Computed values

- Al on Zr's site in amorphous Zr61Ni39, mean over sites: DFT-r2SCAN (remark: this method missed its lab check; a learned potential made the glass; only 1 site gave a value; sites were chosen for an easy hop of the host's atom) vacancy-mechanism activation energy referenced to Zr self-diffusion, ΔEm − Eb with Eb positive for attraction 0.61 eV
- Rh_Zr in a-Ni50Zr50, mean of the per-site values: RPBE on r²SCAN geometries (remark: the same calculation in r2SCAN missed its lab check; a learned potential made the glass; only 1 site gave a value; sites were chosen for an easy hop of the host's atom) vacancy-mechanism activation energy referenced to Zr self-diffusion, ΔEm − Eb with Eb positive for attraction 0.76 eV